Computed values

We ran rev-vdW-DF2 on solid-phase W2Br8S2 (crystal of discrete molecules packed in P21/c, 2 f.u. in the primitive cell) (remark: the crystal's vibrations may need more k-points) and found that its lowest optical phonon wavenumber at Γ is 25 cm-1.
When solid-phase W2Cl10 (molecular solid of P-1 symmetry, primitive cell containing 1 formula unit, packing assumed from the corresponding molybdenum compound) is calculated with rev-vdW-DF2 (remark: the crystal's vibrations may need more k-points; the crystal's electronic state is unsure), the lowest optical phonon wavenumber at Γ is 42 cm-1.